Calculated properties

Task: estimate the r2SCAN+rVV10 shifted to the HSE06 gap result for orthorhombic ordered CsPbI0.5Cl2.5 (Amm2, #38).
Answer: refractive index for 589 nm light polarised parallel to the a-axis 2.04, refractive index along the b axis at 589 nm 2.22 and index of refraction for c-polarized light (589 nm) 1.99